DFT results

ωB97M-V/SMD//B3LYP-D4 with no outer waters predicts that aqueous [RuO(HO2)2(O2)(H2O)] (trigonal bipyramidal, triplet, ligand bound by 3 O, protonated at O ×2; ligand, in any protonation state: peroxide) (remark: a ligand is largely a radical, so the oxidation state is only formal) has a lowest Wiberg bond order from Ru to the ligand's O of 0.47, a highest Wiberg bond order from Ru to the ligand's O of 0.73, a Ru–oxo Wiberg bond index of 1.64 and a Wiberg bond index for Ru–O(aqua) of 0.26.

ωB97M-V/SMD//B3LYP-D4 with no outer waters predicts that the neutral complex [Ru(HO2)2(OH)2(H2O)2] in water (octahedral, triplet, ligand bound by 2 O, protonated at O ×2; ligand, in any protonation state: peroxide) has a lowest Wiberg bond order from Ru to the ligand's O of 0.69, a highest Wiberg bond order from Ru to the ligand's O of 0.70, a Ru-OH bond order (Wiberg) of 0.65, a lowest Ru–OH2 Wiberg bond index of 0.24 and a maximum Ru–OH₂ Wiberg bond index of 0.25.